DFT results

Crystal & Case & Functional & Remark & Result \\
\hline
amorphous HfO2 with 6.7 OH per nm² & reaction [C4H9S]* + ZnEt2 → Et* + [C4H9S]ZnEt (ZnEt2 = diethylzinc) at a full inhibitor layer of butanethiol (bound by BuSH + OH* → C4H9S* + H2O; 3.3 per nm²), 1.19 nm² cell & r²SCAN+rVV10 & not checked against measurements; one patch of a glass that a learned potential made & reaction energy (from the separated reactants to the separated products) 0.85 eV \\
amorphous WO$_{3}$ with 4.1 OH/nm² (model of the native oxide on W) & reaction O-H* + MoO2Cl2 → O-MoO2Cl* + HCl at a full inhibitor layer of 3-hexyne (bound by hexyne + H* → C6H11*; 2.7 per nm²), less one molecule per cell,, 1.46 nm² cell & rev-vdW-DF2//r²SCAN+rVV10 & not checked against measurements; one patch of a glass that a learned potential made & reaction energy (from the separated reactants to the adsorbed products) 0.02 eV; reaction energy (from the separated reactants to the separated products) 0.32 eV \\
Mo native oxide, modeled as a-MoO$_{3}$ with 4.1 OH/nm² & reaction O-H* + MoCl5 → O-MoCl4* + HCl at a full inhibitor layer of (dimethylamino)trimethylsilane (bound by SiMe3(NMe2) + H* → SiC3H9* + C2H7N; 2.7 per nm²), 1.46 nm² cell & HSE06-D3(BJ)//r²SCAN+rVV10 & not checked against measurements; a product has no bond to the surface, and might desorb; a surface atom is drawn up, over an unknown barrier; an electron may have moved between the precursor and the surface; its electronic state is in doubt; may be too low, as electrons probably enter the slab's coarsely sampled conduction band; one patch of a glass that a learned potential made & reaction energy (from the separated reactants to the separated products) -0.77 eV \\
W (110), bare & reaction MoCl5 → MoCl4* + Cl* at a full inhibitor layer of phenylphosphonic acid (bound by PhPO3H2 → PC6H6O3* + ½ H2; 2.0 per nm²), 1.48 nm² cell & optB88-vdW//r²SCAN+rVV10 & not checked against measurements & reaction energy (from the separated reactants to the adsorbed products) -1.96 eV \\
amorphous Al$_{2}$O$_{3}$ with 7.2×10¹⁴ OH/cm² & reaction O-[C6H12BO2]* + MoCl5 → O-MoCl4* + [C6H12BO2]Cl at a full inhibitor layer of pinacolborane (bound by HBpin + H* → BC6H12O2* + H2; 2.7 per nm²), less one molecule per cell,, 1.11 nm² cell & HSE06-D3(BJ)//r²SCAN+rVV10 & not checked against measurements; one patch of a glass that a learned potential made; the slab has a lower form & reaction energy (from the separated reactants to the adsorbed products) -0.84 eV; reaction energy (from the separated reactants to the separated products) -0.37 eV \\
Si$_{0.5}$Ge$_{0.5}$(100) whose mixed Si-Ge dimers bear OH on Si and H on Ge, on alternating sides of the row & reaction MoO2Cl2 → MoOCl2(H)* + O* (in which the surface's Si-Ge bond parts, with what it took from the surface in brackets) at a full inhibitor layer of (dimethylamino)trimethylsilane (bound by SiMe3(NMe2) + H* → SiC3H9* + C2H7N; 3.3 per nm²), 1.22 nm² cell & rev-vdW-DF2//r²SCAN+rVV10 & not checked against measurements; one random arrangement of the alloy; other bonds change too & reaction energy (from the separated reactants to the adsorbed products) 0.53 eV \\
Si(100)-(2×1), with one H on each dimer atom, carrying the product of Mo(PhEt)2 → Mo(PhEt)* + PhEt (with further changes of bonds) & reaction MoH2(PhEt)* + H2 → MoH2(H2)* + PhEt, 1.18 nm² cell & r²SCAN+rVV10 & not checked against measurements; the precursor's own reaction is doubtful & reaction energy (from the separated reactants to the separated products, with the surface annealed) 2.42 eV \\
pristine cubic TaN(100), distorted & reaction Ru(EtCp)(dmpd) → Ru(EtCp)* + dmpd* (Ru(EtCp)(dmpd) = (2,4-dimethylpentadienyl)(ethylcyclopentadienyl)ruthenium), 1.54 nm² cell & r²SCAN+rVV10 & not checked against measurements; the ideal slab's distortion is peculiar to this cell & reaction energy (from the separated reactants to the adsorbed products) -4.04 eV \\
Mo (110), bare & reaction MoO2Cl2 → MoO2Cl* + Cl* at a full inhibitor layer of butyltrihydroxysilane (bound by Si(nBu)(OH)3 → SiC4H11O3* + ½ H2; 5.2 per nm²), 1.54 nm² cell & r²SCAN+rVV10 & not checked against measurements; includes a rearrangement of the surface; the inhibitors move aside, over an unknown barrier; the reference layer relaxed to a lower form & reaction energy (from the separated reactants to the adsorbed products) 0.64 eV \\
amorphous SiO2 with 4.1 OH per nm² & reaction O-H* + NiCp2 → O-Ni(C5H5)* + CpH (NiCp2 = bis(cyclopentadienyl)nickel), 1.45 nm² cell & optB88-vdW//r²SCAN+rVV10 & not checked against measurements; one patch of a glass that a learned potential made; the reference surface relaxed to a lower form; the slab has a lower form & reaction energy (from the separated reactants to the separated products) 0.20 eV; reaction energy (from the separated reactants to the separated products, with the surface annealed) -0.03 eV \\
clean (100) surface of TiN & reaction Ru(chd)(CO)3 → C9H7O3Ru* + H* (by C-H scission, on the surface's metal atoms; Ru(chd)(CO)3 = tricarbonyl(1,3-cyclohexadiene)ruthenium) at a full inhibitor layer of aniline (bound by aniline → C6H6N* + ½ H2; 4.5 per nm²), less one molecule per cell,, 1.78 nm² cell & optB88-vdW//r²SCAN+rVV10 & not checked against measurements; other bonds change too & reaction energy (from the separated reactants to the adsorbed products) 0.86 eV \\
β-Si3N4(0001) with 6.0 OH and 6.0 NH per nm², carrying the product of O-H* + MoCp2H2 → O-MoH(C5H5)2* + H2 & reaction MoH(C5H5)2* + H2 → MoH2(C5H5)* + CpH, 1.50 nm² cell & rev-vdW-DF2//r²SCAN+rVV10 & not checked against measurements; the gaseous product is hardly bound there; the slab has a lower form & reaction energy (from the separated reactants to the adsorbed products) 1.95 eV \\
Ru(0001) surface covered by disordered RuO$_{2}$ with 3.8 OH/nm² (Ru native-oxide model) & reaction Ru(EtCp)2 → C14H17Ru* + H* (by C-H scission; Ru(EtCp)2 = bis(ethylcyclopentadienyl)ruthenium) at a full inhibitor layer of acetic acid (bound by AcOH + OH* → C2H3O2* + H2O; 3.8 per nm²), less one molecule per cell,, 1.57 nm² cell & rev-vdW-DF2//r²SCAN+rVV10 & not checked against measurements; its electronic state is in doubt; one patch of a glass that a learned potential made; the reference layer relaxed to a lower form & reaction energy (from the separated reactants to the adsorbed products) 0.16 eV \\
bare Cu(111) & reaction Co(iPr-amd)2 → C16H33CoN4* + H* (by C-H scission; Co(iPr-amd)2 = bis(N,N'-diisopropylacetamidinato)cobalt), 1.48 nm² cell & optB88-vdW//r²SCAN+rVV10 & not checked against measurements & reaction energy (from the separated reactants to the adsorbed products) -1.46 eV \\
bare NiAl(110) & reaction Hf(NMe2)4 → Hf(NMe2)3* + NMe2* (Hf(NMe2)4 = tetrakis(dimethylamido)hafnium) at a full inhibitor layer of butanethiol (bound by BuSH → C4H9S* + ½ H2; 6.5 per nm²), 0.92 nm² cell & r²SCAN+rVV10 & not checked against measurements; a product has no bond to the surface, and might desorb; a surface atom is drawn up, over an unknown barrier; includes a rearrangement of the surface & reaction energy (from the separated reactants to the adsorbed products) 1.40 eV \\
Ru (0001), bare & reaction Ir(acac)3 → Ir(acac)2* + acac* (Ir(acac)3 = tris(acetylacetonato)iridium), 1.57 nm² cell & r²SCAN+rVV10 & not checked against measurements & reaction energy (from the separated reactants to the adsorbed products, with the surface annealed) -4.25 eV \\